First-principles data

Within rVV10, a Ta-for-Nb substitution (TaNb) in 1T-niobium(IV) sulfide [P$\bar{3}$m1] (1 in 9) is found to have a substitutional energy of -0.1 eV.

Within optB88-vdW, a Na-for-Nb substitution (NaNb) in A15 triniobium germanide (1 in 24) is found to have a DOS near E$_F$ (about ±0.4 eV) of 0.946 states/eV per atom.

As measured, GaInO3 (β-Ga2O3 type, C2/m) has a band gap of 3.3 eV (approximate). Within GGA-PBEsol, hexagonal GaInO$_3$ [P6$_3$/mmc] is found to have a theoretical max. energy gap near E$_F$ of 1.554 eV and a theoretical energy of the lowest unoccupied state relative to the highest occupied state of 1.554 eV.

ZnMg$_2$CaN [P4/mmm] was studied in HSE, where its DOS near E$_F$ (about ±0.4 eV) equals 0.371 states/eV per atom, its arithmetic mean of the Voigt and Reuss shear moduli equals 40.81 GPa, its VRH Young's modulus equals 100.7 GPa, its largest normal-mode wavenumber at the simulation cell's Brillouin-zone center equals 425.1 1/cm, its Poisson's ratio (Hill) equals 0.234 and its longitudinal acoustic velocity (polycrystalline average) equals 6.180 km/s.

A Br-for-Se substitution (BrSe) (site 1 of 2) in AlGaMgSe$_2$Te$_2$ [P1] (1 in 10) was studied in r2SCAN+D3(BJ), where its net spin magnetisation per cell equals 1 μ_B and its maximum local spin moment equals 0.253 μ_B.

A neutral Mo monovacancy (VMo) (site 1 of 4) in Mo$_3$Ta [P4/mmm] (32-atom cell) was studied in GGA-PBEsol, where its DOS near E$_F$ (about ±0.4 eV) equals 0.636 states/eV per atom.

A neutral O monovacancy (VO) (4-fold site) in BiSc$_6$O$_{12}$ [R$\bar{3}$] (38-atom cell) was studied in GGA-PBEsol, where its DOS near E$_F$ (about ±0.4 eV) equals 0.000 states/eV per atom.

Zr4Co3NiSi4 [Pm] was studied in r²SCAN, where its theoretical electronic band gap equals 0.0 eV.

A neutral Br monovacancy (VBr) (2-fold site) in tellurium(IV) bromide (TeBr$_4$) [C2/c] (30-atom cell) was studied in r2SCAN+D3(BJ), where its net spin magnetisation per cell equals 1 μ_B and its maximum local spin moment equals 0.314 μ_B.

Within HSE, Ir$_3$PdCa$_6$Sr$_4$ [P1] (remark: doubtful: it includes the strain energy of another functional's geometry) is found to have a Sr$_2$Ca$_3$Ir$_2$–Sr$_2$Ca$_3$Pd$_2$ mixing energy (C2/m endmembers as reference) of -10.21 meV atom⁻¹.

A neutral Ta vacancy in Ta2W9Mo [I4/mmm] (24-atom cell, from the pure elements) was studied in DFT-LDA (remark: doubtful: it includes the strain energy of another functional's geometry), where its defect formation energy equals 5.0 eV.

Within PET-MAD-S 1.6 (machine-learned potential), K$_2$TeBr$_4$ [I4/mmm] is found to have an arithmetic mean of the Voigt and Reuss shear moduli of 6.21 GPa, a VRH Young's modulus of 15.88 GPa, an elastic stiffness constant C$_{11}$ of 28.57 GPa, an elastic stiffness constant C$_{12}$ of 7.37 GPa, an elastic stiffness constant C$_{13}$ of 4.47 GPa and an elastic stiffness constant C$_{33}$ of 20.09 GPa.